{"formula": "ThSnF6", "sg": "P21", "xc": "r2SCAN+rVV10", "net magnetization [μB/atom]": 0.00}
{"formula": "D022-ScAl3", "sg": "I4/mmm", "case": "no spin", "xc": "r²SCAN", "atomic volume [A^3/atom]": 17.6}
{"formula": "Ca₄Bi₂Se", "sg": "Cc", "xc": "r2SCAN+rVV10", "formation enthalpy [eV/atom]": -1.38}
{"formula": "SrRh₄Ge₄", "sg": "I4/m", "case": "no spin", "xc": "r²SCAN", "atomic volume [A^3/atom]": 18.5}
{"formula": "Co", "sg": "Fm3̄m", "case": "no spin", "xc": "r²SCAN", "formation enthalpy [eV/atom]": 0.50, "experiment": "Co (face-centered cubic, Fm-3m): formation enthalpy = 0.11 kcal/mol (298 K, relative to hexagonal Co)"}
{"formula": "AcRhSb", "sg": "Pnma", "xc": "r²SCAN", "formation enthalpy [eV/atom]": -0.99}
{"formula": "Ra₂ZnMoO₆", "sg": "Fm3̄m", "xc": "r²SCAN", "net magnetization [μB/atom]": 0.00}
{"formula": "Yb", "sg": "Fm3̄m", "xc": "r2SCAN+rVV10", "net magnetization [μB/atom]": 0.00}
{"formula": "SiO₂ of TON topology incorporating 2 CF₂ bridging units", "xc": "PBE-D3", "static relative permittivity": 3.70, "binding energy Eb of adsorbed H₂O [kJ mol⁻¹]": 34.3, "ρ_calc [g/cc]": 2.03}
{"formula": "ZnAl₂Rh₂O₇", "sg": "P6₃mc", "xc": "TASK", "calculated TASK lowest direct band gap minus fundamental band gap [eV]": 0.24}
{"formula": "ilmenite NaBiO3", "sg": "R-3", "xc": "r2SCAN+rVV10", "net magnetization [μB/atom]": 0.00}
{"formula": "Heusler ScAg₂In", "case": "(110) surface", "xc": "r2SCAN+rVV10", "surface energy σ [J/m²]": 1.40}
{"formula": "Ba₂RuH₆", "sg": "Fm3̄m", "xc": "r²SCAN", "ε_static (point-charge screening)": 10.7}
{"formula": "HoRh₃C", "sg": "Pm3̄m", "xc": "r²SCAN", "formation enthalpy [eV/atom]": -0.59}
{"formula": "CaLaTa₂N₄", "sg": "P2/m", "xc": "PBE", "atomic volume [A^3/atom]": 12.9}
{"formula": "NdAlTeO₆", "sg": "P312", "xc": "a learned potential, on slabs that it relaxed and DFT didn't", "average surface energy of the equilibrium crystal shape from slabs relaxed with a machine-learned potential rather than DFT [J/m²]": 1.52, "Wulff area fraction of the main facet family from slabs relaxed with a machine-learning potential but not with DFT [%]": 37, "flatness of the equilibrium crystal shape from slabs relaxed with a machine-learning potential rather than DFT": 1.01, "elongation of the Wulff construction from slabs optimized with a machine learning interatomic potential but not with DFT": 1, "Wulff shape sphericity (MLIP-relaxed slabs, no DFT relaxation)": 0.94}